{"compound": "monoclinic HfO2", "space_group": "P21/c, monoclinic", "system": "strontium incorporated on the hafnium sublattice complexed with tungsten incorporated on the hafnium sublattice (Sr_Hf–W_Hf), charge -2, spin 1, about C1 symmetry, nucleus: Hf with 7 O at 2.06 to 2.26 Å, 3.4 Å from the atom with the most spin", "method": "PBEsol on HSE06 geometries", "remark": "hardly checked against measurements for such a metal; the isotropic part lacks core polarization", "isotropic hyperfine coupling constant of ¹⁷⁷Hf [MHz]": 8.19, "axial part (A∥ − A_iso)/2 of the ¹⁷⁷Hf hyperfine tensor [MHz]": -0.23}